Calculated properties

gaseous TaMe3⁺, doublet, cation of: trimethyltantalum / ωB97X-D3(BJ) / q_Hirshfeld(Ta): 0.91 e / Hirshfeld fragment charge per coordinated methyl group: 0.03 e / unpaired spin population on tantalum from Hirshfeld analysis: 0.95 / Hirshfeld spin population on each methyl ligand: 0.02
gaseous TaI⁺, quartet, cation of: tantalum monoiodide / ωB97X-D3(BJ) / q_Hirshfeld(Ta): 0.81 e / q_Hirshfeld(I): 0.19 e / unpaired spin population on tantalum from Hirshfeld analysis: 2.98 / unpaired spin population on iodine from Hirshfeld analysis: 0.02